| Formula | System | Method | Remark | Result |
|---|---|---|---|---|
| amorphous In-Ga-Zn-O (In:Ga:Zn = 1:3:6) | Zn atom (bonded to 4 O; to 5 O without the defect; 2.68 Å from the defect) at an O vacancy holding two H (charge 0; as two H on metals; the missing O was bonded to 1 Ga and 3 Zn; nearest metals Ga at 1.6 Å, Zn at 2.1 Å, Zn at 2.2 Å, Zn at 2.7 Å and Zn at 3.4 Å) | DFT-r2SCAN | such values missed their lab check; a learned potential made the glass | ⁶⁷Zn quadrupole coupling constant (C_Q) 16.8 MHz; quadrupole asymmetry parameter η 0.02 |
| amorphous oxide of In and Zn in the atomic ratio 2:1 | Zn atom (bonded to 4 O; 3.68 Å from the defect) at an O vacancy (charge 0; the missing O was bonded to 4 In; nearest metals In at 1.7 Å, In at 2.4 Å, In at 2.5 Å, In at 2.8 Å and Zn at 3.7 Å) | LAK on r2SCAN geometries | such values missed their lab check; a learned potential made the glass; includes a lasting rearrangement of the glass; the sign means little, as η is near 1 | ⁶⁷Zn quadrupole coupling constant (C_Q) -15.6 MHz |
| amorphous In-Ga-Zn oxide (In:Ga:Zn = 2:1:3) | Zn atom (bonded to 4 O and 1 H; to 5 O without the defect; 1.69 Å from the defect) at interstitial H (charge -1; as H on metal; nearest metals Zn at 1.7 Å, Zn at 1.7 Å, Zn at 2.5 Å, Zn at 2.7 Å and In at 3.0 Å) | LAK on r2SCAN geometries | such values missed their lab check; a learned potential made the glass; usually not the lowest form at this charge; includes a lasting rearrangement of the glass | ⁶⁷Zn quadrupole coupling constant (C_Q) -10.8 MHz |
| amorphous In-Ga-Zn-O (In:Ga:Zn = 5:1:6) | Zn atom (bonded to 5 O; 2.47 Å from the defect) at interstitial H (charge +1; as a hydroxyl; nearest metals Zn at 2.5 Å, Zn at 2.5 Å, Zn at 2.5 Å, Zn at 2.6 Å and Zn at 2.8 Å) | DFT-r2SCAN | such values missed their lab check; a learned potential made the glass; includes a lasting rearrangement of the glass | ⁶⁷Zn quadrupole coupling constant (C_Q) 16.9 MHz; quadrupole asymmetry parameter η 0.25 |
| amorphous In-Ga-Zn-O (In:Ga:Zn = 2:3:1) | Zn atom (bonded to 5 O at 1.99 to 2.12 Å), pristine, quenched model 3 | r2SCAN with semicore states | such values missed their lab check; a learned potential made the glass | ⁶⁷Zn quadrupole coupling constant (C_Q) 21.4 MHz |
| amorphous Ga-Zn oxide (Ga:Zn = 1:2) | Zn atom (bonded to 4 O; 3.95 Å from the defect) at an O vacancy holding two H (charge 0; as two H on metals; the missing O was bonded to 1 Ga and 3 Zn; nearest metals Zn at 2.0 Å, Ga at 2.2 Å, Zn at 2.3 Å, Zn at 2.3 Å and Ga at 3.3 Å) | LAK on r2SCAN geometries | such values missed their lab check; a learned potential made the glass; the sign means little, as η is near 1 | ⁶⁷Zn quadrupole coupling constant (C_Q) -19.6 MHz |
| amorphous oxide of In and Zn in the atomic ratio 1:5 | Zn atom (bonded to 4 O; 2.68 Å from the defect) at interstitial H (charge +1; as a hydroxyl; nearest metals Zn at 2.2 Å, Zn at 2.4 Å, Zn at 2.6 Å, Zn at 2.7 Å and In at 2.8 Å) | LAK on r2SCAN geometries | such values missed their lab check; a learned potential made the glass; the sign means little, as η is near 1 | ⁶⁷Zn quadrupole coupling constant (C_Q) 13.1 MHz |
| amorphous Ga-Zn oxide (Ga:Zn = 1:5) | Zn atom (bonded to 4 O; 3.13 Å from the defect) at interstitial H (charge +1; as a hydroxyl; nearest metals Zn at 2.4 Å, Zn at 2.6 Å, Zn at 3.1 Å, Ga at 3.1 Å and Zn at 3.1 Å) | DFT-r2SCAN | such values missed their lab check; a learned potential made the glass | ⁶⁷Zn quadrupole coupling constant (C_Q) 22.8 MHz; quadrupole asymmetry parameter η 0.79 |
| amorphous oxide of Ga and Zn in the atomic ratio 1:1 | Zn atom (bonded to 4 O; to 5 O without the defect; 2.15 Å from the defect) at an O vacancy (charge +2; the missing O was bonded to 2 Ga and 2 Zn; nearest metals Ga at 1.8 Å, Ga at 2.0 Å, Zn at 2.1 Å, Zn at 2.6 Å and Zn at 3.4 Å) | HSE06 on r2SCAN geometries | such values missed their lab check; a learned potential made the glass | ⁶⁷Zn quadrupole coupling constant (C_Q) 25.1 MHz |
| amorphous oxide of In and Zn in the atomic ratio 1:1 | Zn atom (bonded to 4 O; 2.16 Å from the defect) at an O vacancy (charge +2; the missing O was bonded to 1 In and 3 Zn; nearest metals In at 1.9 Å, Zn at 2.2 Å, Zn at 2.6 Å, Zn at 3.0 Å and Zn at 3.3 Å) | LAK on r2SCAN geometries | such values missed their lab check; a learned potential made the glass; includes a lasting rearrangement of the glass | ⁶⁷Zn quadrupole coupling constant (C_Q) -25.6 MHz |
| amorphous In-Ga-Zn-O (In:Ga:Zn = 1:1:4) | Zn atom (bonded to 4 O; 3.58 Å from the defect) at interstitial H (charge -1; as a hydroxyl; nearest metals Zn at 2.5 Å, Zn at 2.7 Å, Zn at 2.8 Å, Zn at 2.8 Å and Ga at 3.0 Å) | DFT-r2SCAN | such values missed their lab check; a learned potential made the glass; metals trap two of the electrons, and in HSE06 such forms are almost never as stable as charge +1 | ⁶⁷Zn quadrupole coupling constant (C_Q) 23.3 MHz; quadrupole asymmetry parameter η 0.63 |
| amorphous In-Ga-Zn oxide (In:Ga:Zn = 1:3:2) | Zn atom (bonded to 4 O; 3.79 Å from the defect) at interstitial H (charge -1; as H on metal; nearest metals Zn at 1.6 Å, Ga at 1.9 Å, Ga at 2.7 Å, Zn at 2.7 Å and Zn at 3.6 Å) | DFT-r2SCAN | such values missed their lab check; a learned potential made the glass; usually not the lowest form at this charge | ⁶⁷Zn quadrupole coupling constant (C_Q) 7.0 MHz; quadrupole asymmetry parameter η 0.71 |
| amorphous In-Ga-Zn-O (In:Ga:Zn = 2:1:2) | Zn atom (bonded to 4 O; 3.73 Å from the defect) at an O vacancy holding two H (charge +2; as one H on metal and a hydroxyl; the missing O was bonded to 3 In and 1 Zn; nearest metals Zn at 1.9 Å, In at 2.1 Å, In at 2.2 Å, Ga at 3.7 Å and In at 3.8 Å) | DFT-r2SCAN | such values missed their lab check; a learned potential made the glass | ⁶⁷Zn quadrupole coupling constant (C_Q) 15.7 MHz; quadrupole asymmetry parameter η 0.68 |
| amorphous oxide of In and Zn in the atomic ratio 1:2 | Zn atom (bonded to 4 O; 3.03 Å from the defect) at an O vacancy holding two H (charge 0; as two H on metals; the missing O was bonded to 2 In and 2 Zn; nearest metals In at 2.1 Å, Zn at 2.2 Å, Zn at 2.4 Å, In at 2.8 Å and Zn at 3.0 Å) | DFT-r2SCAN | such values missed their lab check; a learned potential made the glass; includes a lasting rearrangement of the glass | ⁶⁷Zn quadrupole coupling constant (C_Q) 31.6 MHz; quadrupole asymmetry parameter η 0.72 |
| amorphous oxide of In and Zn in the atomic ratio 1:3 | Zn atom (neighbours O at 1.84, 1.86 and 1.95 Å; nearest metal Zn at 2.91 Å; 2.44 Å from the defect) at interstitial H (charge +1; as a hydroxyl; nearest metals Zn at 2.3 Å, Zn at 2.4 Å, In at 2.6 Å, In at 2.8 Å and In at 2.9 Å) | DFT-r2SCAN | such values missed their lab check; a learned potential made the glass | ⁶⁷Zn quadrupole coupling constant (C_Q) 56.5 MHz; quadrupole asymmetry parameter η 0.37 |
| amorphous In-Ga-Zn oxide (In:Ga:Zn = 1:2:1) | Zn atom (bonded to 4 O; 3.69 Å from the defect) at interstitial H (charge -1; as H on metal; nearest metals Ga at 1.6 Å, Ga at 2.7 Å, Ga at 2.9 Å, Zn at 3.2 Å and Zn at 3.4 Å) | LAK on r2SCAN geometries | such values missed their lab check; a learned potential made the glass; usually not the lowest form at this charge | ⁶⁷Zn quadrupole coupling constant (C_Q) 12.2 MHz |
| amorphous In-Ga-Zn-O (In:Ga:Zn = 1:1:2) | Zn atom (with a share of the trapped electrons; neighbours O at 1.97, 2.05 and 2.12 Å; nearest metal In at 2.60 Å; 2.46 Å from the defect) at interstitial H (charge -1; as a hydroxyl; nearest metals Zn at 2.5 Å, Zn at 2.5 Å, Zn at 2.7 Å, Ga at 2.8 Å and In at 3.1 Å) | LAK on r2SCAN geometries | such values missed their lab check; a learned potential made the glass; it may ionize in a larger cell; metals trap two of the electrons, and in HSE06 such forms are almost never as stable as charge +1; includes a lasting rearrangement of the glass | ⁶⁷Zn quadrupole coupling constant (C_Q) 31.1 MHz; quadrupole asymmetry parameter η 0.65 |
| amorphous Ga-Zn oxide (Ga:Zn = 2:1) | Zn atom (bonded to 4 O at 1.87 to 1.99 Å), defect-free, quenched sample 8 | r2SCAN with semicore states | such values missed their lab check; a learned potential made the glass; the sign means little, as η is near 1 | ⁶⁷Zn quadrupole coupling constant (C_Q) -21.1 MHz |